DFT results

* clean (110) surface of molybdenum, surface Mo atom (bonded to H and 10 Mo, and to 2 C of the adsorbate; 0.1 Å above the adsorbate-free surface's top heavy atom; one of 2 alike) beside the adsorbed product of the step ZnEt* → Zn* + Et* (earlier: ZnEt2 dissociates at its bond to Et), at a coverage of 0.89/nm²: r2SCAN on r2SCAN+rVV10 geometries (remark: the product may have lower forms) Q_Bader of Mo (ground state) 0.25 e, q_Bader(Mo) with the core hole (hole charge included) -0.20 e, initial-state ΔBE(Mo 3d5/2) range across like atoms (max − min) 0.08 eV